First-principles data

We ran HSE06 on a Sn dopant on a Hf site paired with a Lu dopant on a Hf site (SnHf–LuHf) in m-hafnium oxide (charge +1, spin 1, about C1 symmetry, nucleus: Hf with 7 O at 2.01 to 2.34 Å, 3.77 Å from the atom with the most spin) and found that its Voronoi spin population of the atom is -0.017 electrons, its net s-electron spin within the atom's projector augmented-wave sphere is -0.001 electrons, its site-projected net spin of p character (PAW sphere) is -0.001 electrons and its d contribution to the site's PAW-sphere spin magnetisation is -0.016 electrons.